First-principles data

1. the gas-phase dissociation TaF3Cl2 → TaF3Cl + Cl: PBE0-D3(BJ)//ωB97X-D3(BJ) (remark: not checked against measurements) BDE at 0 K 4.15 eV
2. hydroxylated m-ZrO2(-111), bridging OH coverage 4.5 nm⁻², Mo(CO)6 adsorbed, A = 1.33 nm² per cell: HSE06-D3(BJ)//r²SCAN+rVV10 (remark: not checked against measurements) ΔE_ads for the molecularly adsorbed state (negative = stable) -0.83 eV
3. porous organosilicate glass (SiCOH) with two methyl groups to three Si (modelled as Si27C18O45H54), reaction Si-O + HF → Si-F + H-O of one molecule with one Si-O bond, at one 1.62 Å bond picked as typical, with the attacked Si bonded to 3 O and 1 C, and the leaving O to 2 Si at an angle of 141° to the bond: r²SCAN+rVV10 (remark: this method missed its lab check on reaction energies; the glass is a bond-switching model) overall reaction energy from the free gas molecule and guest-free glass to the product (negative if downhill) -0.22 eV
4. the reaction acac* + NH3* → Hacac* + NH2* on Ru(0001), Hacac: acetylacetone (enol), acac: acetylacetonate: optB88-vdW//rev-vdW-DF2 (remark: the same calculation in rev-vdW-DF2 missed its lab check; a lower minimum lies just before the saddle) activation energy relative to the separately adsorbed reactants 1.03 eV
5. the gas-phase dissociation Al(SH)3 → Al(SH)2 + SH: ωB97M-V//ωB97X-D3(BJ) (remark: not checked against measurements) BDE at 0 K 4.02 eV
6. α-beryllium oxide, titanium substitutional on beryllium: DD-RSH-CAM (remark: less sure for a partly filled d or f shell; the host's gap may be too wide; this method missed its lab check) (+/2+) double donor level above the valence band 4.29 eV, (+/2+) double donor level below the conduction band 7.39 eV, (0/+) donor level above the valence band 6.69 eV, (0/+) donor level below the conduction band 4.99 eV, (-/0) acceptor level above the valence band 9.92 eV, (-/0) acceptor level below the conduction band 1.75 eV
7. wurtzite zinc oxide, nickel interstitial defect, using elemental reference phases for the atomic chemical potentials: DFT-HSE06 (remark: a lower state may be missing; a hybrid suits this metal reservoir poorly; not checked against measurements) midgap formation energy 0.84 eV, energetically most favorable charge state, Fermi level halfway between VBM and CBM 2 e, charge-state +2 formation energy (EF at the VB maximum) -1.70 eV, charge-state +1 formation energy (EF at the VB maximum) 0.60 eV
8. gas-phase dissociative ionization e⁻ + MeSH → CH2SH⁺ + H + 2 e⁻, parent molecule: methanethiol: r²SCAN-D4//ωB97X-D3(BJ) (remark: not checked against measurements) thermodynamic threshold energy at 0 K 11.53 eV
9. hexagonal La2O3(0001) hydroxylated to 10.0 OH groups/nm², surface O atom (bonded to 4 La; 3.4 Å below the adsorbate-free surface's top heavy atom) beside the adsorbed product of the step O-H* + MoO2Cl2 → O-MoO2Cl* + HCl, coverage 0.83 × 10¹⁴ cm⁻²: r²SCAN on r²SCAN+rVV10 geometries (remark: one of several forms of this termination; the surface is metastable, as it has a lower form; the product may have lower forms) ground-state Bader charge of O -1.39 e
10. clean Si-Co-Si trilayer-terminated CoSi2(111), surface Co atom (bonded to 7 Si, and to Hf of the adsorbate; 0.6 Å below the adsorbate-free surface's top heavy atom; one of 3 alike) beside intact adsorbed Hf(NMe2)4, coverage 0.91 × 10¹⁴ cm⁻²: RPBE ΔSCF on r²SCAN+rVV10 geometries (remark: its lab check passed, but had no case like this) Co 2p3/2 chemical shift referenced to the substrate's own Co 2p3/2 line -0.16 eV
11. TiO2 in the rutile structure with Ti partially replaced by Al and Mo (2 and 1, respectively, in 8 formula units), single-domain Imm2 phase, lowest-energy configuration sampled, clamped at its stress-free lattice, 0 K, parent rutile axes ordered a ≤ b: r²SCAN+rVV10 with PBEsol's Born charges and ε∞ (remark: this method missed its lab check; the cell is polar, so this may be a frozen ferroelectric's response; undoped rutile TiO2 comes out much too soft) average static dielectric constant 36.8, static relative permittivity along the a axis 32.6, static εr along b 32.6, zero-frequency relative permittivity for E ∥ c 45.0
12. trisilylamine adsorbed on bare TiN(100), coverage 0.86 per nm², intact: r²SCAN+rVV10 (remark: this method missed its lab check; at best metastable, as a reacted form is lower in r2SCAN+rVV10) adsorption energy, negative when adsorption is favourable -1.90 eV